First-principles data

Formula	Case	Theory	Remark	Initial-state ΔBE(O 1s) vs. the O mean in the defect-free film [eV]	O 1s binding energy shift without final-state effects, relative to the same atom in the absence of the defect [eV]
InGaZnO4 in the amorphous state	O atom (bonded to 2 In, 1 Ga and 1 Zn; 2.91 Å from the defect) at an O vacancy (charge 0; the missing O was bonded to 1 In, 1 Ga and 1 Zn; nearest metals Zn at 1.6 Å, Ga at 1.9 Å, In at 1.9 Å, Ga at 2.6 Å and Ga at 3.0 Å)	r2SCAN meta-GGA	not checked against measurements; a learned potential made the glass; with the core hole its sign may differ	0.22	-0.13